First-principles data

interstitial O2 molecule in amorphous In-Ga-Zn oxide (In:Ga:Zn = 4:2:3), at a site beside a void where it rests at charge 0 as a triplet O2 molecule, with O bonded to Zn at 2.35 Å, and O bonded to Zn at 2.41 Å, Fermi level at the conduction band minimum, against O2 gas by HISS (remark: a learned potential made the glass; not checked against measurements, and a related check on crystals missed; without dispersion; one site in one model) → charged-state formation energy (q = 0) 1.42 eV, charged-state formation energy (q = -1) 0.49 eV, charged-state formation energy (q = -2) 0.36 eV
C2 adsorbed on Al/Sc-terminated Al3Sc(111) by rev-vdW-DF2 (remark: this method missed its lab check; the surface itself rearranges) → ΔE_form (ref. CH4(g) and H2(g)) 3.18 eV
CHC adsorbate on Rh(111) by optB88-vdW//rev-vdW-DF2 (remark: the same calculation in rev-vdW-DF2 missed its lab check) → ΔE_form (ref. CH4(g) and H2(g)) 2.57 eV
an O vacancy near the interface of SiO2 on 4H-SiC(11-20), 4.0 Å into the amorphous SiO2 from interface 2, at a site bonded to 2 Si, Fermi level at the VBM of 4H-SiC, against O2 molecules by HISS (remark: one site in one model; not checked against measurements) → ΔH_f (q = 0) 6.09 eV
CH3O adsorbed on Ir(111) precovered with 11.6 F per nm², 1.03 nm² cell by optB88-vdW//rev-vdW-DF2 (remark: the same calculation in rev-vdW-DF2 missed its lab check on clean surfaces) → formation energy (gas-phase references: CH4, H2O, H2) 0.30 eV, shift in adsorption energy vs. the clean surface (positive if weaker) -0.77 eV
CH2CCHCCH2 adsorbed on Si-terminated PtSi(011) (axes b < a < c) by r2SCAN+rVV10//rev-vdW-DF2 (remark: the same calculation in rev-vdW-DF2 missed its lab check) → ΔE_form (ref. CH4(g) and H2(g)) 6.01 eV
H(ads) on TiSi(210) (Si termination, cell axes b < c < a) by rev-vdW-DF2 (remark: this method missed its lab check) → formation energy relative to H2(g) -0.24 eV
an interstitial O2 molecule in amorphous In-Ga oxide (In:Ga = 1:1), at a site beside a void where it rests at charge 0 as a triplet O2 molecule, with O bonded to no metal, and O bonded to In at 2.44 Å, Fermi level at the conduction band minimum, against O2 gas by HISS (remark: a learned potential made the glass; not checked against measurements, and a related check on crystals missed; without dispersion; one site in one model) → charged-state formation energy (q = 0) 1.30 eV, charged-state formation energy (q = -1) -0.39 eV, charged-state formation energy (q = -2) -1.17 eV
adsorbed cyclo-CH2CH2CH2CHCHCH on the (10-15) surface of ruthenium by optB88-vdW//rev-vdW-DF2 (remark: the same calculation in rev-vdW-DF2 missed its lab check) → ΔE_form (ref. CH4(g) and H2(g)) 3.32 eV
Al(iPr-amd)(CH3) adsorbed on Cu(111), iPr-amd: N,N'-diisopropylacetamidinate by r2SCAN+rVV10//rev-vdW-DF2 (remark: the same calculation in rev-vdW-DF2 missed its lab check) → energy of formation from Al(s), CH4(g), NH3(g) and H2(g) 5.48 eV
Mo(cyclo[CCHCHCHCH])CpCl2 adsorbed on Mo(110) by rev-vdW-DF2 (remark: this method missed its lab check; some starts fell apart, so it may be short-lived) → energy of formation from Mo(s), CH4(g), HCl(g) and H2(g) 4.41 eV
CH3CH2CH2/CoSi2(110) with mixed Co/Si termination by rev-vdW-DF2 (remark: this method missed its lab check) → ΔE_form (ref. CH4(g) and H2(g)) 1.29 eV
O-vacancy defect near the interface of an amorphous Al2O3 film on amorphous InGaZn4O7, 0.4 Å from interface 2 in a-Al2O3, coordinated by 2 Al and 1 In, E_F at the a-InGaZn4O7 VBM, chemical potential referenced to O2 molecules by r2SCAN (remark: one site in one model; a nearby site is lower; a lower state of another sort isn't counted; includes a wider rearrangement of the stack; not converged with the cell's size; an unsure charge correction; a lower structure may be missing; not checked against measurements) → ΔH_f (q = +2) 1.49 eV
interstitial O2 molecule in amorphous In-Ga-Zn oxide (In:Ga:Zn = 1:1:4), at a site beside a void where it rests at charge 0 as a triplet O2 molecule, with O bonded to Zn at 2.41 Å, and O bonded to Zn at 2.22 Å, Fermi level at the conduction band minimum, against O2 gas by HSE06 (relaxed in HSE06) (remark: a learned potential made the glass; not checked against measurements, and a related check on crystals missed; without dispersion; one site in one model) → charged-state formation energy (q = 0) 0.74 eV, charged-state formation energy (q = -1) -0.17 eV, charged-state formation energy (q = -2) -0.14 eV
SiClF2 on tetragonal MoSi2(112) with Si termination by rev-vdW-DF2 (remark: this method missed its lab check; some starts fell apart, so it may be short-lived) → reaction energy of formation from gaseous HF, SiH4, HCl and H2 -4.22 eV
Al(C2H5)2/IrAl(110) with mixed Al/Ir termination by RPBE//rev-vdW-DF2 (remark: the same calculation in rev-vdW-DF2 missed its lab check) → formation energy E_f with respect to solid aluminum and gaseous CH4 and H2 2.18 eV
substitutional F at the O site in a-InGaZnO with In:Ga:Zn = 2:1:2, O site with bonds to Ga (1.82, 1.85 Å) and Zn (1.98 Å) before defect formation, ε_F at the CBM, μ = ½E(F2) and ½E(O2) by HISS (remark: a learned potential made the glass; not checked against measurements; one site in one model; includes a lasting rearrangement of the glass) → charged-state formation energy (q = -1) 0.61 eV
O interstitial defect in amorphous InGaZnO4, at a site where it rests at charge 0 as a peroxide ion, with O bonded to In at 2.24 Å, In at 2.25 Å, In at 2.30 Å, and O bonded to Ga at 2.09 Å, Ga at 2.32 Å, Fermi level at the conduction band minimum, against ½O2 by DD-PBE0 (remark: a learned potential made the glass; not checked against measurements, and a related check on crystals missed; one site in one model) → charged-state formation energy (q = 0) 1.15 eV, charged-state formation energy (q = -2) -1.81 eV
WC in P-6m2, neutral W vacancy, rich limits set by the pure elements or spontaneous vacancies, ignoring other compounds by PBEsol on r2SCAN geometries (remark: not checked against measurements) → defect formation energy (W-rich) 6.75 eV, defect formation energy (C-rich) 6.26 eV
interstitial hydrogen near the interfaces of a Hf0.5Zr0.5O2/SiO2 bilayer dielectric on Si(001), 1.5 Å into the amorphous Hf0.5Zr0.5O2 from interface 3, the second interface of SiO2 with Hf0.5Zr0.5O2, bonded to 1 O at charge +1, bonded to 1 Hf at charge -1, Fermi level at the VBM of Si, against H2 molecules by HISS (remark: one site in one model; not checked against measurements) → ΔH_f (q = +1) 0.17 eV, ΔH_f (q = 0) 2.59 eV, ΔH_f (q = -1) 2.21 eV
AlH(CH3)2F adsorbed on Al-terminated Al3Ta(110) by rev-vdW-DF2 (remark: this method missed its lab check) → energy of formation from Al(s), CH4(g), HF(g) and H2(g) -1.82 eV
H_i point defect near the interface of a-Al2O3 on a-SiO2, z = 3.5 Å into a-SiO2 (z = 0 at interface 2), nearest bonded atoms 1 O at q = +1 and 2 Al at q = -1, ε_F = ε_VBM of a-Al2O3, μ set by molecular H2 by HISS (remark: one site in one model; not converged with the cell's size; its depth differs with its charge; not checked against measurements) → ΔH_f (q = +1) -3.48 eV
O vacancy in the near-interface region of SiO2 on strained Si0.5Ge0.5(001) (matched to Si), within amorphous SiO2 at 4.5 Å from interface 2, bonded neighbors of site: 2 Si, E_F − E_V(Si0.5Ge0.5) = 0, vs. molecular O2 by r2SCAN (remark: one site in one model; not checked against measurements) → ΔH_f (q = +1) 8.44 eV, ΔH_f (q = 0) 5.90 eV
substitutional F on the O site in amorphous In-Ga-O (In:Ga = 1:2), at an O site originally bonded to Ga at 1.85 Å, In at 2.12 Å, In at 2.19 Å, Ga at 2.21 Å, Fermi level at the conduction band minimum, against ½F2 and ½O2 by DD-PBE0 (remark: a learned potential made the glass; not checked against measurements; one site in one model; the ion has left its site, so it's more like an interstitial near a neutral vacancy) → charged-state formation energy (q = -1) 0.49 eV
Ni(tmeda)Cl adsorbed on Ni-terminated δ-Ni2Si(100) (axes b < a < c), tmeda: tetramethylethylenediamine by r2SCAN+rVV10//rev-vdW-DF2 (remark: the same calculation in rev-vdW-DF2 missed its lab check; some starts fell apart, so it may be short-lived) → E_f [Ni(s)/CH4(g)/NH3(g)/HCl(g)/H2(g) references] 2.73 eV
interstitial N2 molecule in amorphous In-Ga-Zn oxide (In:Ga:Zn = 5:1:3), at a site beside a void where it rests at charge 0 as an N2 molecule, with N bonded to In at 2.63 Å, and N bonded to Zn at 2.14 Å, Fermi level at the conduction band minimum, against N2 gas by HSE06 (relaxed in HSE06) (remark: a learned potential made the glass; not checked against measurements; without dispersion; one site in one model) → charged-state formation energy (q = 0) 2.16 eV
substitutional F on the O site in amorphous In-Zn-O (In:Zn = 1:3), O site originally coordinated by three Zn (1.93, 2.02, 2.03 Å) and one In (2.11 Å), E_F at the CBM, referenced to ½F2 and ½O2 by HSE06 (relaxed in HSE06) (remark: a learned potential made the glass; not checked against measurements; one site in one model) → charged-state formation energy (q = +1) -0.68 eV, charged-state formation energy (q = -1) 0.80 eV
adsorption system AlH(N(CH3)2) on tungsten (110) by RPBE//rev-vdW-DF2 (remark: the same calculation in rev-vdW-DF2 missed its lab check) → energy of formation from Al(s), CH4(g), NH3(g) and H2(g) 0.93 eV
SiH2OC(CH3)(CHC(CH3)(O)) adsorbed on Ni/Si-terminated NiSi(111) by r2SCAN+rVV10//rev-vdW-DF2 (remark: the same calculation in rev-vdW-DF2 missed its lab check) → reaction energy of formation from gaseous CH4, H2O, SiH4 and H2 2.70 eV
substitutional N at the O site in a-InGaZnO with In:Ga:Zn = 1:2:1, O site originally coordinated by three Ga at 1.82, 1.85 and 2.09 Å, Fermi level at the CBM, relative to ½N2 and ½O2 by HISS (remark: a learned potential made the glass; not checked against measurements, and a related check on crystals missed; one site in one model; includes a lasting rearrangement of the glass) → charged-state formation energy (q = +1) 5.16 eV
Al(Me-amd)(CH3) adsorbed on Al/Co-terminated CoAl(110), Me-amd: N,N'-dimethylacetamidinate by RPBE//rev-vdW-DF2 (remark: the same calculation in rev-vdW-DF2 missed its lab check) → energy of formation from Al(s), CH4(g), NH3(g) and H2(g) 4.51 eV
substitutional F at the O site in a-InGaZnO with In:Ga:Zn = 2:3:1, E_F = E_CBM, chemical potentials from ½F2 and ½O2, O site with bonds of 1.91 Å to Ga, 1.95 and 1.98 Å to Zn and 2.20 Å to In before substitution by HSE06 (remark: a learned potential made the glass; not checked against measurements; one site in one model; a lower form of another sort isn't counted) → charged-state formation energy (q = +1) 0.19 eV